Simulation summary

[r²SCAN] Ga at an W site in a-W36Si14N50, arithmetic mean over sites (remark: not checked against measurements; a learned potential made the glass; the glass settled further at some sites; sites were chosen for an easy hop of the host's atom): migration energy for exchange with a neighbouring W vacancy = 0.46 eV
[HSE06 ΔSCF] HfO2/SiO2/Si(001), Si atom (bonded to 3 O at 1.66 to 1.84 Å and 1 Hf at 2.80 Å; 1.3 Å from the defect's centre; 0.7 Å into the amorphous SiO2 from the SiO2/HfO2 interface nearest the channel's upper face) at an O vacancy (charge 0; 0.1 Å into the amorphous HfO2 from the SiO2/HfO2 interface nearest the channel's upper face) in a stack (remark: atoms' shifts narrowly missed their lab check; one small model of the interface; includes a wider rearrangement of the stack; atoms move off their sites; the frozen core made Si's shifts 12% too large in test molecules; includes this model's interface dipole): ΔE_B(Si 2p) referenced to the mean E_B inside the Si without the defect = 2.68 eV
[RPBE//r2SCAN+rVV10] fluorinated anatase TiO2(101) carrying 5.2 on-top (terminal) and 5.2 bridging F per square nanometre, etch step *TiF + *O + HF(g) + HF(g) → *TiF-F + *O-H + HF(g), where F is shared with Ti (HF splitting its H-F bond over TiF and O, with a second HF as the proton's relay), at a site with one Ti that starts bonded to O at 1.86, O at 1.93, O at 1.93, O at 1.96, O at 2.00 and F at 1.98 Å, 1.16 nm² cell (remark: not checked against measurements): activation energy from the adsorbed state = 1.39 eV, saddle-point energy relative to the separated-reactant asymptote = 1.27 eV, reverse barrier height measured from the adsorbed product state = -0.01 eV, maximum energy increase from any state to any later state along the reaction path, counting desorption = 1.41 eV
[RPBE] indium(III) arsenide (space group F-43m), compressive loading in the [110] direction, uniaxial stress state (remark: past the first instability in r2SCAN): compressive Cauchy stress at a compressive strain of 14% = 11.1 GPa, compressive Cauchy stress at a compressive strain of 16% = 12.2 GPa, compressive Cauchy stress at a compressive strain of 17% = 12.5 GPa, compressive Cauchy stress at a compressive strain of 18% = 12.4 GPa, compressive Cauchy stress at a compressive strain of 20% = 10.1 GPa
[RPBE//r2SCAN+rVV10] (2×1) Ge(100) with one hydrogen atom chemisorbed on each atom of the surface dimers, etch step (*Ge)2(*GeH)Ge• + CH2F2(g) → (*Ge)2(*GeH)GeF + CH2F(g) (the dangling bond taking F from CH2F2), periodic slab with a lateral area of 1.28 nm² (remark: not checked against measurements): reactant adsorption energy (negative if bound) = 0.15 eV, E(separated products) − E(separated reactants) = 0.44 eV, reaction energy ΔE_r (free reactants to adsorbed products, desorption excluded) = 0.58 eV, E_des of the gaseous product = -0.14 eV
[GGA-PBEsol] BZO (space group Pm-3m), cubic perovskite, ideal tensile test along [100], cell free to relax under zero stress in the other components (remark: not checked against measurements; in r2SCAN an instability sets in before the peak): nominal tensile strain at the stress maximum = 22.5 %
[r2SCAN+rVV10] hydroxylated α-Al2O3(0001) surface with 15.3 nm⁻² of bridging OH, reaction O-H* + TiI4 → O-TiI3* + HI (first ligand exchange), periodic cell with a 1.37 nm² cross section (remark: this method missed its lab check on barriers; a higher saddle may lie on the way): activation energy from the adsorbed state = 1.48 eV, saddle-point energy relative to the reactant asymptote = -0.14 eV, reverse reaction barrier, measured from an intermediate = 1.41 eV, overall barrier height including desorption, max(E_j − E_i) over all states i and later states j = 1.48 eV
[rev-vdW-DF2] reaction 3 Ni(s) + SiH4(g) → Ni3Si(s) + 2 H2(g) (remark: not checked against measurements): ΔE_el for the reaction = -2.02 eV, Gibbs free energy of reaction at 200 °C and 1 bar partial pressure of each gas = -2.55 eV, Gibbs free energy of reaction at 300 °C and 1 bar partial pressure of each gas = -2.65 eV, Gibbs free energy of reaction at 400 °C and 1 bar partial pressure of each gas = -2.76 eV
[r²SCAN] (001) copper dialuminide surface (space group I4/mcm), C16 structure, 16.8 Å slab, relaxed in the 1×1 cell, cut between atomic planes 1.20 Å apart, with Cu outermost on one side and Al on the other, on the side cut with Cu outermost, for the outermost Cu atom: z − z_bulk (z along the outward surface normal) = 0.21 Å, in-plane shift Δr_∥ from the bulk lattice site = 2.99 Å, partial charge from Bader analysis = -1.08 e, d_min(Cu-Al) = 2.446 Å
[HSE06 ΔSCF on r2SCAN+rVV10 geometries] silanol-terminated SiO2 (α-cristobalite, (101) face) with 4.9 single ≡Si–OH sites per nm², C atom (in C10H10Y; bonded to H, 2 C and Y; one of 10 alike) of the adsorbed product of the step O-H* + YCp3 → O-Y(C5H5)2* + CpH, adsorption density 0.61 nm⁻² (remark: not checked against measurements; the product may have lower forms): core-level C 1s binding-energy shift (relative to C bonded to H, 2 C and Y in gaseous YCp3) = -0.31 eV
[PBEsol on r2SCAN geometries] MoP (space group P-6m2), Rh migration by the vacancy mechanism, on Mo's site, paired with a vacancy of Mo (remark: not checked against measurements; activation energies built on it missed their lab check): activation energy for migration within the (001) plane = 3.97 eV, upper bound on the migration barrier for three-dimensional diffusion = 5.56 eV, E_saddle,max (solute hops) − E_min (solute–vacancy pair) = 1.50 eV
[RPBE] single Sb atom adsorbed at an A-type, square-microfaceted step of Ni(111): ΔE(terrace → step foot) = -0.778 eV